Calculated properties

| crystal | case | functional | remark | result |
|---|---|---|---|---|
| α-cristobalite SiO2(101) with 4.9 single silanols per nm² | band of the bend of CH bonded to two C (mixed with the C-C stretch of CH bonded to two C; the highest in wavenumber of 7 such; one mode per cell) at the reacting site after the step O-H* + SiPh(OMe)3 → O-SiPh(OMe)2* + MeOH, 1.6 nm² cell | r²SCAN+rVV10 | not checked against measurements; the product may have lower forms | IR intensity per cell with the field normal to the surface 7.0 km/mol |
| wurtzite-type AlN doped with magnesium on 2.08% of the cation sites and oxygen on 2.08% of the anion sites | cell and ions relaxed to zero stress, one Al₄₇MgN₄₇O SQS cell, single ferroelectric domain | HSE06 | the same calculation in r2SCAN+rVV10 missed its lab check | piezo coefficient d33 5.5 pm/V; piezo coefficient d31 -2.2 pm/V; piezo coefficient d15 -2.7 pm/V; effective d33,f of a film clamped by its substrate, along c 4.18 pm/V |
| amorphous InGaZnO4 of low density (4.75 g/cm³) | In atom (bonded to 4 O at 2.00 to 2.12 Å), defect-free, quenched sample 6 | HSE06 on r²SCAN geometries | such values missed their lab check, which had only other elements; a learned potential made the glass | quadrupole coupling constant C_Q of ¹¹⁵In -268 MHz |
| regular Al-O bond near the interface of Al2O3 on Ga-terminated GaAs(001) | 1.2 Å into the amorphous Al2O3 from interface 1, the upper cation-terminated (001) face of GaAs against Al2O3, total charge 0, reaction: Al-O + H2O → Al-OH + H-O | HISS | one path at one site in one model; not checked against measurements | barrier for the forward reaction 1.10 eV; activation energy for the reverse reaction, Ea,r 0.14 eV; reaction energy (negative = exothermic) 0.95 eV |
| the gas-phase dissociative electron attachment e⁻ + ReOF3 → ReF3⁻ + O | - | CCSD(T)//ωB97X-D3(BJ) | not checked against measurements | thermochemical reaction threshold ΔE(0 K) 4.23 eV |
| H-Si(100) surface (2×1, 1 H on each dimer atom) | etch step (*Si)SiH3 → *SiH + SiH2(g) (SiH2 leaving; once the site has reacted with 2 H2), 1.18 nm² supercell | r²SCAN+rVV10 | its k-points omit Γ, so the gap may be too wide; may include the relief of strain in an etched pit | calculated thin-slab band gap including surface states after the reaction step and removal of any gaseous product 1.84 eV |
| bare Ru(0001) surface | ordered monolayer of the phosphonic acid C4H11O3P (R-PO(OH)2 → RPO3* + H2, R = butyl), 4.54 × 10¹⁴ molecules/cm², 2 per cell | rev-vdW-DF2 | - | number of gauche defects in the chains 0 per cell; mean number of adsorbate–substrate bonds 3 per molecule; mean bond length between adsorbate O and surface Ru 2.04 Å |
| C segregated at the Σ5 (310)[001] symmetric tilt grain boundary in bcc Nb | areal solute density 1/0.86 nm⁻² | r²SCAN | this method missed its lab check; the two sides sheared, so it depends on the coverage | min E_seg vs. interstitial solute in bulk Nb (E_seg < 0: segregation favored) -1.08 eV |
| amorphous Al₂O₃ surface bearing 7.2 OH groups per nm² | reaction [C4H10O3Si]H* + MoCl5 → [C4H10O3Si]MoCl4* + HCl at a full inhibitor layer of butyltrihydroxysilane (bound by Si(nBu)(OH)3 + OH* → SiC4H11O3* + H2O; 3.6 per nm²), less one molecule per cell,, 10 Pa gas pressure, 1.11 nm² cell | transition-state theory on optB88-vdW//r²SCAN+rVV10 | not checked against measurements; one patch of a glass that a learned potential made; the reference layer relaxed to a lower form; the slab has a lower form; with estimated vibrations | log10 of the site-normalised net rate (s⁻¹) at 250 °C, parallel reactions not considered 4.0; log10 of the site-normalised net rate (s⁻¹) at 400 °C, parallel reactions not considered 3.8; log10 of the site-normalised net rate (s⁻¹) at 550 °C, parallel reactions not considered 3.3 |
| an isolated pair of neutral F and Cd atoms | lowest electronic state found, classical scattering by the repulsive part of the potential, by centre-of-mass energy | scalar-relativistic Hartree-Fock | not checked against measurements | σMT(E = 100 eV) 3.16 Å²; σMT(E = 300 eV) 1.84 Å²; σMT(E = 1000 eV) 0.919 Å²; σMT(E = 3000 eV) 0.426 Å² |
| a-InZnO (In:Zn = 1:5) | O atom (neighbours Zn at 1.89 Å (which has 4 O), Zn at 1.93 Å (4 O), In at 2.09 Å (5 O); 3.3 Å from the defect) at an O vacancy (charge +1; the missing O was bonded to 3 In; nearest metals In at 2.0 Å, In at 2.0 Å, In at 2.2 Å, Zn at 3.2 Å and Zn at 3.2 Å) | HSE06 on r²SCAN geometries | not checked against measurements; a learned potential made the glass; it may ionize in a larger cell; this form is never the stable one in HSE06 | ¹⁷O a_iso -35.3 MHz; smallest-magnitude principal value of the ¹⁷O hyperfine tensor -23.2 MHz; ¹⁷O hyperfine coupling Ayy (intermediate-magnitude principal value) -24.0 MHz; ¹⁷O hyperfine coupling Azz (largest-magnitude principal value) -58.7 MHz |
| a-InGaO (In:Ga = 3:1) | In atom (bonded to 6 O; 2.78 Å from the defect) at interstitial H (charge -1; as a hydroxyl; nearest metals In at 2.6 Å, In at 2.7 Å, In at 2.8 Å, In at 2.9 Å and In at 3.1 Å) | r²SCAN | not checked against measurements; a learned potential made the glass; it may ionize in a larger cell; metals trap two of the electrons, and in HSE06 such forms are almost never as stable as charge +1; without the cell's charged background, about 0.2 eV higher per unit of positive charge; with the core hole its sign may differ | In 1s binding energy shift without final-state effects, relative to the In average in the defect-free film 0.22 eV; initial-state In 1s core-level shift (CLS) from the same atom's binding energy in the pristine structure 0.15 eV |
| amorphous mixed oxide of indium, gallium and zinc in the atomic proportions 5:1:3 | In atom (bonded to 5 O and 1 H; to 6 O without the defect; 1.97 Å from the defect) at interstitial H (charge -1; as H on metal; nearest metals Zn at 1.7 Å, In at 2.0 Å, In at 3.0 Å, Zn at 3.1 Å and In at 3.5 Å) | HSE06 on r²SCAN geometries | such values missed their lab check, which had only other elements; a learned potential made the glass; usually not the lowest form at this charge | quadrupole coupling constant C_Q of ¹¹⁵In -235 MHz |
| amorphous mixed oxide of indium, gallium and zinc in the atomic proportions 2:1:1 | In atom (bonded to 6 O; 3.40 Å from the defect) at an O vacancy holding two H (charge 0; as two H on metals; the missing O was bonded to 1 In, 1 Ga and 2 Zn; nearest metals In at 1.9 Å, Ga at 2.0 Å, Zn at 2.1 Å, Zn at 2.2 Å and Zn at 3.6 Å) | r²SCAN | not checked against measurements; a learned potential made the glass; with the core hole its sign may differ | In 1s binding energy shift without final-state effects, relative to the In average in the defect-free film 0.18 eV; initial-state In 1s core-level shift (CLS) from the same atom's binding energy in the pristine structure -0.03 eV |
| gaseous Ga(dmae) | name: (2-dimethylaminoethoxo)gallium | ωB97M-V without VV10//ωB97X-D3(BJ) | not checked against measurements | static electronic polarizability (αxx + αyy + αzz)/3 14.7 Å^3 |
| clean β-Si₃N₄(0001) surface | reacted SiCl4 (split into Cl3Si (on N and Si) and Cl (on Si)), areal coverage of 0.67 per square nanometer | r²SCAN on r²SCAN+rVV10 geometries | the surface is metastable, as it has a lower form; other products may be lower | ΔE_vac (adsorbate-covered minus adsorbate-free surface) -0.28 eV |